Simulation summary

## V_O near the interface of orthorhombic Hf0.5Zr0.5O2 with its (100) face on amorphous SiO2, interface 1 + 3.0 Å into o-Hf0.5Zr0.5O2, 2 hafnium + 2 zirconium neighbours
HSE06 hybrid DFT results
remark: one site in one model; this method missed its lab check
defect level (0/-1) above EV of a-SiO2: 5.69 eV
(0/-1) charge transition level below the CBM of amorphous SiO2: 1.78 eV
Et − EV (-1/-2, o-Hf0.5Zr0.5O2): 5.17 eV
transition level below conduction band of orthorhombic Hf0.5Zr0.5O2 (-1/-2): 0.39 eV
defect level (-1/-2) above EV of a-SiO2: 5.78 eV
(-1/-2) charge transition level below the CBM of amorphous SiO2: 1.69 eV